Computed values

beta-Ga2O3 (C2/m), Mo on Ga's site, charge +1, spin 1, on the Ga site with 6 O at a mean 2.00 Å, about C1 symmetry, nucleus: Ga with 4 O at 1.83 to 1.85 Å, 3.38 Å from the atom with the most spin | HSE06 (remark: the isotropic part lacks core polarization) | ⁶⁹Ga A-tensor eigenvalue of least magnitude: 28.1 MHz | ⁶⁹Ga A-tensor eigenvalue of intermediate magnitude: 28.3 MHz | gallium-69 hyperfine parameter along the principal axis of strongest coupling: 32.7 MHz